At the DFT (r2SCAN) level, GdCo2SiP (space group I4mm) shows a net magnetization of 1.36 T and a spin polarisation P(E_F) of 10 %.